Computed values

r2SCAN run on amorphous InGaZnO4 (cooled at 270 K/ps), O atom (bonded to 2 In, 1 Ga and 1 Zn; to 1 In, 1 Ga and 1 Zn without the defect; 3.87 Å from the defect) at an O vacancy (charge +2; the missing O was bonded to 1 In, 1 Ga and 2 Zn; nearest metals Ga at 2.2 Å, In at 2.4 Å, Zn at 2.7 Å, Zn at 2.9 Å and Ga at 3.3 Å) (remark: such values missed their lab check; a learned potential made the glass) finished: ¹⁷O QCC (C_Q) = -2.75 MHz, electric-field-gradient (EFG) asymmetry η = 0.60